Computed values

monoclinic ZrO2, tungsten-for-zirconium substitution, charge 0, spin 1, about C1 symmetry, nucleus: Zr with 7 O at 2.06 to 2.26 Å, 3.45 Å from the atom with the most spin | PBEsol on HSE06 geometries (remark: hardly checked against measurements for such a metal; the isotropic part is numerically unsure by about 3 MHz; the isotropic part lacks core polarization) | ⁹¹Zr isotropic hyperfine coupling constant -6.57 MHz